Computed values

- amorphous InGaZnO4 of low density (5.24 g/cm³), O atom (of a hydroxyl; neighbours Ga at 2.02 Å (which has 5 O), In at 2.06 Å (5 O); H at 0.981 Å; 0.98 Å from the defect) at interstitial H (charge +1; as a hydroxyl; nearest metals Ga at 2.5 Å, Ga at 2.6 Å, Zn at 2.6 Å, In at 2.7 Å and Ga at 2.9 Å): r2SCAN with a full core hole (remark: such values missed their lab check; a learned potential made the glass) defect-induced shift of the same atom's O K-edge onset 2.02 eV, O K-edge XAS spectral centroid relative to that of the same atom in the absence of the defect 1.06 eV